DFT results

Task: estimate the HSE06 result for a Ni_Hf center in m-HfO2 (charge -2, spin 1, about C1 symmetry, nucleus: Ni with 4 O at 1.97 to 2.20 Å, part of the defect and with the most spin) (remark: not checked against measurements).
Answer: ⁶¹Ni quadrupole coupling constant 7.26 MHz and EFG asymmetry parameter η 0.76

Task: estimate the HSE06 result for a Ni_Si center in Si (charge -1, spin 1/2, about Cs symmetry, nucleus: Ni with 4 Si at 2.23 to 2.27 Å, part of the defect and with the most spin) (remark: not checked against measurements; not the lowest state that a search found; the ground state is unsure).
Answer: ⁶¹Ni quadrupole coupling constant -44.8 MHz and EFG asymmetry parameter η 0.21